Simulation summary

Formula & Symmetry & System & Method & Result \\
\hline
ordered Cd$_{0.75}$Hg$_{0.25}$S$_{0.5}$Se$_{0.5}$ & Pm, no. 6 & - & PET-OMat-S (machine-learned potential) & lowest q = 0 optical phonon frequency ν$_{opt}$ (minus sign if imaginary) 26.59 cm^-1 \\
NaBiS2 & R-3m & -1.6% biaxial strain in the (0001) plane & DFT (PBEsol) & lowest q = 0 optical phonon frequency ν$_{opt}$ (minus sign if imaginary) 97.45 cm^-1; average high-frequency dielectric constant 8.574; mean long-wavelength refractive index 2.928 \\
zinc-blende silicon carbide & - & ε_[001] = -2.4%, uniaxial & DFT (LDA) & lowest q = 0 optical phonon frequency ν$_{opt}$ (minus sign if imaginary) 803.1 cm^-1 \\
orthorhombic perovskite rubidium niobate & - & - & DFT (PBEsol) & lowest q = 0 optical phonon frequency ν$_{opt}$ (minus sign if imaginary) 31.07 cm^-1; average high-frequency dielectric constant 5.381; mean long-wavelength refractive index 2.320 \\
KCaSnNbO$_6$ & F$\bar{4}$3m, no. 216 & - & MACE-MPA-0 (machine-learned potential) & lowest q = 0 optical phonon frequency ν$_{opt}$ (minus sign if imaginary) -182.2 cm^-1 \\
α-gallium(III) oxide & R$\bar{3}$c, no. 167 & - & GFN1-xTB (tight binding) & lowest q = 0 optical phonon frequency ν$_{opt}$ (minus sign if imaginary) 77.92 cm^-1 \\
CuCo$_2$AuSn$_2$ & P$\bar{3}$m1, no. 164 & - & PET-OMat-S (machine-learned potential) & lowest q = 0 optical phonon frequency ν$_{opt}$ (minus sign if imaginary) 67.85 cm^-1 \\
SrNb$_2$C$_2$ & P2/m, no. 10 & - & PET-OMat-S (machine-learned potential) & lowest q = 0 optical phonon frequency ν$_{opt}$ (minus sign if imaginary) 102.7 cm^-1 \\
GdCrGe$_3$ & P6$_3$/mmc, no. 194 & - & PET-OMat-S (machine-learned potential) & lowest q = 0 optical phonon frequency ν$_{opt}$ (minus sign if imaginary) 50.85 cm^-1 \\
LiAg$_2$ & P2/m, no. 10 & ε_[010] = +1%, uniaxial & DFT (LDA) & lowest q = 0 optical phonon frequency ν$_{opt}$ (minus sign if imaginary) 48.57 cm^-1 \\
trigonal Te & P3121 & - & vdW-DF-cx & lowest q = 0 optical phonon frequency ν$_{opt}$ (minus sign if imaginary) 80.30 cm^-1 \\
Zn$_3$In$_2$Te$_6$ & P3m1, no. 156 & - & PBEsol+D4 & lowest q = 0 optical phonon frequency ν$_{opt}$ (minus sign if imaginary) 11.09 cm^-1 \\
RuPb$_2$TaO$_6$ & Fm$\bar{3}$m, no. 225 & - & SevenNet-l3i5 (machine-learned potential) & lowest q = 0 optical phonon frequency ν$_{opt}$ (minus sign if imaginary) -91.25 cm^-1 \\
zinc-blende indium nitride & - & ε_[110] = -1.5%, uniaxial & DFT (PBE) & lowest q = 0 optical phonon frequency ν$_{opt}$ (minus sign if imaginary) 436.4 cm^-1 \\
K2PtSeS & Pmmm & -2.4% biaxial strain in the (001) plane, other dimensions held & DFT (LDA) & lowest q = 0 optical phonon frequency ν$_{opt}$ (minus sign if imaginary) 40.71 cm^-1 \\
ordered In$_{0.5}$Al$_{0.5}$P$_{0.5}$As$_{0.5}$ & R3m, no. 160 & (0001) plane strained biaxially by -1% & GFN1-xTB (tight binding) & lowest q = 0 optical phonon frequency ν$_{opt}$ (minus sign if imaginary) -26.21 cm^-1 \\
Bi$_2$SeTe$_2$ & R3m, no. 160 & - & rev-vdW-DF2 & lowest q = 0 optical phonon frequency ν$_{opt}$ (minus sign if imaginary) 40.65 cm^-1 \\
In$_5$GaN$_6$ & R3, no. 146 & - & GFN1-xTB (tight binding) & lowest q = 0 optical phonon frequency ν$_{opt}$ (minus sign if imaginary) 70.03 cm^-1 \\
ZrSiC$_2$ & P6$_3$mc, no. 186 & - & PET-OMAD-S (machine-learned potential) & lowest q = 0 optical phonon frequency ν$_{opt}$ (minus sign if imaginary) 59.88 cm^-1 \\
tantalum dihydride & Fm$\bar{3}$m, no. 225 & - & DFT (r2SCAN) & lowest q = 0 optical phonon frequency ν$_{opt}$ (minus sign if imaginary) 1044 cm^-1 \\
ordered Sc$_{0.75}$Ga$_{0.25}$N & P4/mmm, no. 123 & - & PET-MAD-S 1.6 (machine-learned potential) & lowest q = 0 optical phonon frequency ν$_{opt}$ (minus sign if imaginary) 10.39 cm^-1 \\
ZnAu$_2$PbSn$_2$ & R3m, no. 160 & - & MACE-MPA-0 (machine-learned potential) & lowest q = 0 optical phonon frequency ν$_{opt}$ (minus sign if imaginary) 21.77 cm^-1 \\
Mo2RuCo & P3m1 & - & MACE-MPA-0 (machine-learned potential) & lowest q = 0 optical phonon frequency ν$_{opt}$ (minus sign if imaginary) 46.95 cm^-1 \\
ordered Ga$_{0.75}$Al$_{0.25}$As$_{0.5}$Sb$_{0.5}$ & Pmm2, no. 25 & - & SevenNet-0 (machine-learned potential) & lowest q = 0 optical phonon frequency ν$_{opt}$ (minus sign if imaginary) 48.53 cm^-1 \\